Computed values

compound; space group; system; lab value; theory; remark; result
ordered In0.8Ga0.2P0.4As0.6; Imm2; +3% equibiaxial strain in (100); -; HSE06; doubtful: the step to a band edge, which was taken from another method's bands, may not hold here; computed E_gap 0.00 eV
Li2TaSbO6; R3; -; -; LDA; -; "ρ 6.747 g cm⁻³; average nearest-neighbour interatomic distance 1.949 Å; unit cell dimension a 5.084 Å; length of lattice vector c 13.61 Å; mean bond length between the Sb site and its 6 nearest neighbours 1.978 Å"
In2CTe; R-3m; -; -; PBE; -; atomic volume 20.9 Å3/atom
CdTa2O6; P4_2/mnm; -; -; PBEsol; -; harmonic mean of the directional hole effective masses 1.979 mₑ
CsCoSi3O8; C2; -; -; r2SCAN; -; magnetic moment 0.00 μB/atom
B3PSb2; P3m1; -; -; r2SCAN; -; conduction-band effective mass 0.35 mₑ
ordered Ca0.5Sr0.5SnO3; P4/mmm; -; -; PBEsol; -; conduction-band effective mass 0.21 mₑ
ordered Hf0.5Ti0.5NiSn; Pmn2_1; +4.5% equibiaxial strain in (100), other strain components zero; -; PBE; -; "average nearest-neighbour interatomic distance 2.658 Å; shortest Hf–X distance (X in the first shell) 2.665 Å; longest Hf–neighbour distance in the first coordination sphere 2.764 Å"
Hf2Ti2VSi3; Pm; -; -; PBEsol; -; "mean density of states in a window of roughly ±0.2 eV centred on EF 0.673 states/eV per atom; electron spin polarization in an energy window around EF 2.64 %; maximum spin magnetic moment on a single atom 0.576 μB"
NaCl-type BaS; -; +1.5% equibiaxial strain in (001), other strain components zero; unstrained BaS (rock-salt, Fm-3m): electronic permittivity = 4.64; PBEsol; -; "lowest q = 0 optical phonon frequency ν_opt (minus sign if imaginary) 129.2 cm-1; mean clamped-ion dielectric constant 4.979"
SnBiInTe4; -; two-dimensional (2D) nanosheet; -; LDA; doubtful; ionisation energy 4.89 eV
ordered W0.5Mo0.5Te2; -; two-dimensional (2D) nanosheet; -; HSE06@PBE; -; electron affinity 3.21 eV